DFT results

With r2SCAN meta-GGA, we obtain for LiPd4HgP (#123) a ħω_p (intraband, unscreened) of 4.11 eV, a lowest bare plasma energy over all polarisations of 3.83 eV, a LSPR quality factor −ε′/ε″ (λ = 633 nm) of 0.34, a fraction of incident sunlight absorbed by an opaque specimen of 39 %, a visible light transmittance of a 10 nm film of 28 % and a spectral extent of optical hyperbolicity of 0.00 eV.
With r2SCAN meta-GGA, we obtain for Y2Au3Al4Sn (#115) a ħω_p (intraband, unscreened) of 4.87 eV, a lowest bare plasma energy over all polarisations of 3.27 eV, a lowest plasmon frequency of 13.99 eV, a fraction of incident sunlight absorbed by an opaque specimen of 41 %, a visible light transmittance of a 10 nm film of 22 % and a spectral extent of optical hyperbolicity of 0.00 eV.
With r2SCAN meta-GGA, we obtain for ThSi2 (#191) a ħω_p (intraband, unscreened) of 5.54 eV, a lowest bare plasma energy over all polarisations of 4.39 eV, a lowest plasmon frequency of 15.60 eV, a LSPR quality factor −ε′/ε″ (λ = 633 nm) of 0.84, a fraction of incident sunlight absorbed by an opaque specimen of 31 % and a visible light transmittance of a 10 nm film of 27 %.
With r2SCAN+rVV10, we obtain for LaZnBi2 (#139) a ħω_p (intraband, unscreened) of 4.37 eV, a lowest bare plasma energy over all polarisations of 1.61 eV, a lowest plasmon frequency of 12.56 eV, a fraction of incident sunlight absorbed by an opaque specimen of 40 %, a visible light transmittance of a 10 nm film of 17 % and a spectral extent of optical hyperbolicity of 0.08 eV.
Calculations on PdPt3Cu2 (#70) with r2SCAN meta-GGA yield a ħω_p (intraband, unscreened) of 2.96 eV, a lowest bare plasma energy over all polarisations of 2.60 eV, a LSPR quality factor −ε′/ε″ (λ = 633 nm) of 0.70, a fraction of incident sunlight absorbed by an opaque specimen of 29 %, a visible light transmittance of a 10 nm film of 20 % and a spectral extent of optical hyperbolicity of 0.00 eV.
Calculations on Ti4WIr3 (#139) with r2SCAN meta-GGA yield a ħω_p (intraband, unscreened) of 3.95 eV, a lowest bare plasma energy over all polarisations of 2.99 eV, a lowest plasmon frequency of 13.54 eV, a fraction of incident sunlight absorbed by an opaque specimen of 40 %, a visible light transmittance of a 10 nm film of 9 % and a spectral extent of optical hyperbolicity of 0.00 eV.
Calculations on CaIr2GaP (#129) with r2SCAN meta-GGA yield a ħω_p (intraband, unscreened) of 4.35 eV, a lowest plasmon frequency of 18.48 eV, a fraction of incident sunlight absorbed by an opaque specimen of 44 %, a visible light transmittance of a 10 nm film of 30 %, a spectral extent of optical hyperbolicity of 0.00 eV and an average interband ε₂ between 800 and 2500 nm of 30.
Calculations on B2 NpTe with r2SCAN+rVV10 yield a ħω_p (intraband, unscreened) of 2.78 eV, a lowest plasmon frequency of 14.98 eV, a fraction of incident sunlight absorbed by an opaque specimen of 63 %, a visible light transmittance of a 10 nm film of 45 % and an average interband ε₂ between 800 and 2500 nm of 12.
With r2SCAN meta-GGA, we obtain for Cr3Mn (#123) a ħω_p (intraband, unscreened) of 3.59 eV, a lowest bare plasma energy over all polarisations of 2.91 eV, a lowest plasmon frequency of 15.56 eV, a fraction of incident sunlight absorbed by an opaque specimen of 51 %, a visible light transmittance of a 10 nm film of 29 % and a spectral extent of optical hyperbolicity of 0.00 eV.
Calculations on MgNi3Si6 (#166) with r2SCAN meta-GGA yield a ħω_p (intraband, unscreened) of 5.31 eV, a lowest bare plasma energy over all polarisations of 4.59 eV, a lowest plasmon frequency of 19.21 eV, a fraction of incident sunlight absorbed by an opaque specimen of 48 %, a visible light transmittance of a 10 nm film of 28 % and a spectral extent of optical hyperbolicity of 0.00 eV.
Calculations on ZrRu2Zn (#123) with r2SCAN meta-GGA yield a ħω_p (intraband, unscreened) of 5.31 eV, a lowest bare plasma energy over all polarisations of 5.13 eV, a lowest plasmon frequency of 14.26 eV, a fraction of incident sunlight absorbed by an opaque specimen of 42 %, a visible light transmittance of a 10 nm film of 35 % and a spectral extent of optical hyperbolicity of 0.00 eV.
Calculations on Zn4Ga5Al2 (#71) with r2SCAN meta-GGA yield a ħω_p (intraband, unscreened) of 7.39 eV, a lowest bare plasma energy over all polarisations of 5.67 eV, a lowest plasmon frequency of 13.49 eV, a LSPR quality factor −ε′/ε″ (λ = 633 nm) of 1.3, a fraction of incident sunlight absorbed by an opaque specimen of 14 % and a visible light transmittance of a 10 nm film of 8 %.
Calculations on Zr2Nb2Ru (#139) with r2SCAN meta-GGA yield a ħω_p (intraband, unscreened) of 4.86 eV, a lowest bare plasma energy over all polarisations of 2.69 eV, a lowest plasmon frequency of 11.01 eV, a LSPR quality factor −ε′/ε″ (λ = 633 nm) of 0.03, a fraction of incident sunlight absorbed by an opaque specimen of 36 % and a visible light transmittance of a 10 nm film of 17 %.
Calculations on SrNi4SbAs2 (P4/mmm) with r2SCAN meta-GGA yield a ħω_p (intraband, unscreened) of 4.59 eV, a lowest bare plasma energy over all polarisations of 2.79 eV, a lowest plasmon frequency of 15.67 eV, a LSPR quality factor −ε′/ε″ (λ = 633 nm) of 0.60, a fraction of incident sunlight absorbed by an opaque specimen of 41 % and a visible light transmittance of a 10 nm film of 45 %.
With r2SCAN meta-GGA, we obtain for SrCuIn (#12) a ħω_p (intraband, unscreened) of 4.06 eV, a lowest bare plasma energy over all polarisations of 2.82 eV, a lowest plasmon frequency of 10.61 eV, a LSPR quality factor −ε′/ε″ (λ = 633 nm) of 0.84, a fraction of incident sunlight absorbed by an opaque specimen of 37 % and a visible light transmittance of a 10 nm film of 39 %.
With r2SCAN meta-GGA, we obtain for Ti4GaSn (C2/m) a ħω_p (intraband, unscreened) of 3.09 eV, a lowest bare plasma energy over all polarisations of 1.75 eV, a lowest plasmon frequency of 16.68 eV, a fraction of incident sunlight absorbed by an opaque specimen of 45 %, a visible light transmittance of a 10 nm film of 20 % and a spectral extent of optical hyperbolicity of 0.00 eV.